Simulation summary

Crystal; Space group; Case; Method; Remark; Result
H interstitial near the interface of fully strained Al₀.₅Ga₀.₅N on GaN(0001); -; Al₀.₅Ga₀.₅N/GaN(000-1) (N face) interface 2, 5.1 Å into the GaN, 1 N bonded at q = +1, 3 Ga bonded at q = -1; HISS; "one site in one model; one charge is only metastable; its depth differs with its charge; the same calculation in HSE06 missed its lab check"; defect transition level (+1/0) above E_V of GaN 4.40 eV
SiHMe3 adsorbed on bare In0.5Ga0.5As(110); -; molecular adsorption, coverage 0.69 nm⁻²; r2SCAN+rVV10; the alloy is an ordered stand-in; "d_min(H_ads-In_surf) 2.14 angstrom; maximum adsorption-induced Si–H bond length change 0.043 angstrom; maximum adsorption-induced Si–C bond length change -0.010 angstrom"
YF₃ (010); -; ligand transfer F* + AlCl(CH3)2 → Cl* + AlF(CH3)2, which hands Cl to a top Y atom (originally bonded to 8 F), cell area 1.66 nm²; transition-state theory on ωB97M-V//r2SCAN+rVV10; "r2SCAN+rVV10 missed its lab check on barriers; a higher saddle may lie on the way; a lower path may exist; the products lie above the transition state"; "common logarithm of the elementary-step rate constant in s⁻¹ at 150 °C, referenced to the adsorbed state 9.2; common logarithm of the elementary-step rate constant in s⁻¹ at 250 °C, referenced to the adsorbed state 9.8; common logarithm of the elementary-step rate constant in s⁻¹ at 350 °C, referenced to the adsorbed state 10.3"
amorphous InGaZnO_x (In/Ga/Zn molar ratio 1/4/1); -; "Ga atom (with a share of the trapped electrons; neighbours O at 1.94, 1.94, 1.95 and 2.22 Å; nearest metal Ga at 2.42 Å; 1.72 Å from the defect) at an O vacancy (charge 0; the missing O was bonded to 3 Ga; nearest metals Ga at 1.2 Å, Ga at 1.7 Å, Ga at 3.0 Å, Zn at 3.1 Å and Ga at 3.5 Å)"; r2SCAN meta-GGA; "such values missed their lab check; a learned potential made the glass"; "⁷¹Ga quadrupole coupling C_Q (eQV_zz/h) -18.4 MHz; EFG asymmetry parameter η 0.30"
amorphous In-Ga-O with In:Ga = 3:1; -; O atom (bonded to 2 In and 1 Ga at 1.85 to 2.13 Å), quenched sample no. 5, free of defects; LAK on r2SCAN geometries; "such values missed their lab check; a learned potential made the glass"; oxygen-17 quadrupolar coupling C_Q 3.79 MHz
2-atom Mo cluster on the clean buckled-dimer Si(100)-p(2×2) surface; -; most stable cluster geometry obtained, surface reaction not included; r2SCAN+rVV10; "this method missed its lab check; may include a change of the surface itself; the intact adatom is only metastable; rests on an intact structure that is metastable against reacting with the surface"; "island binding energy per atom with respect to well-separated adatoms (> 0 if bound) 0.46 eV; dissociation energy for loss of one atom as an isolated adatom 0.92 eV"
clean (10-10) face of GaN in which one magnesium atom occupies the nearest like surface site sharing no bond with the reaction site; -; "reaction Ga(CH3)3(g) → Ga(CH3)2* + CH3* (dissociative adsorption; Ga(CH3)2 goes to the N atom and CH3 to the Ga atom) at two bonded surface atoms (bare Ga and bare N), surface supercell of 1.32 nm²"; transition-state theory on HSE06-D3(BJ)//r2SCAN+rVV10; "r2SCAN+rVV10 missed its lab check on barriers; a lower path may exist"; "log k (base 10, s⁻¹) referenced to the adsorbed state, T = 700 °C 12.4; log k (base 10, s⁻¹) referenced to the adsorbed state, T = 900 °C 12.5; log k (base 10, s⁻¹) referenced to the adsorbed state, T = 1100 °C 12.5"
F⁻-mediated splitting of Ge(OH)₃-OGe(OH)₃ (GeO₂ model cluster) at its Ge–O bond under aqueous conditions; -; 6 additional explicit water molecules, 1 M etchant, associative mechanism; r2SCAN-D4/SMD//B3LYP-D4; this method missed its lab check; "Gibbs free energy barrier at 25 °C (largest rise from the reactants or any preceding minimum) 48.1 kJ/mol; lg(k/s⁻¹) per bond from Eyring theory at 25 °C and c(etchant) = 1 mol/L 4.4"
BN; F-43m; vacancy of N, net spin 1 μB at charge 0 and 0 μB at charge -1; HISS; "a lower electronic state was found; such values missed their lab check"; PL FWHM (0 K, hole capture, initial charge -1) 0.92 eV
inward diffusion of H at the Si-terminated hexagonal MoSi2(10-11) surface; -; 1.4 H atoms/nm², from its most stable site on the surface to that up to 2.15 Å deep, no tunneling; rev-vdW-DF2 + harmonic transition-state theory; not checked against measurements; "log₁₀(k/s⁻¹) at 200 °C 1.9; log₁₀(k/s⁻¹) at 300 °C 3.9; log₁₀(k/s⁻¹) at 400 °C 5.4"
amorphous Ga-Zn-O with Ga:Zn = 1:5; -; "O atom (neighbours Ga at 1.94 Å (which has 3 O), Zn at 1.99 Å (4 O), Zn at 2.04 Å (4 O), Zn at 2.05 Å (4 O); 3.47 Å from the defect) at an O vacancy holding one H (charge -1; as H on metal; the missing O was bonded to 1 Ga and 3 Zn; nearest metals Ga at 1.6 Å, Zn at 1.7 Å, Zn at 2.1 Å, Zn at 2.2 Å and Zn at 3.0 Å)"; r2SCAN meta-GGA; "not checked against measurements; a learned potential made the glass; it may ionize in a larger cell; metals trap two of the electrons, and in HSE06 such forms are almost never as stable as charge +1; without the cell's charged background, about 0.2 eV higher per unit of positive charge; with the core hole its sign may differ"; "initial-state chemical shift of the O 1s binding energy from its mean in the defect-free film 0.05 eV; O 1s BE shift (initial state only, same atom, defective minus pristine) -0.55 eV"
ZrAl₃; #139; D0₂₃ type, tensile loading in the [100] direction under uniaxial stress; r2SCAN meta-GGA; past the first instability in r2SCAN; "bond length d of the most stretched Al–Al pair at a tensile strain of 12.5% 3.117 angstrom; bond length d of the most stretched Al–Al pair at a tensile strain of 15% 3.158 angstrom; bond length d of the most stretched Al–Al pair at a tensile strain of 17.5% 3.203 angstrom; bond length d of the most stretched Al–Al pair at a tensile strain of 20% 3.244 angstrom; bond length d of the most stretched Al–Al pair at a tensile strain of 21.2% 3.266 angstrom"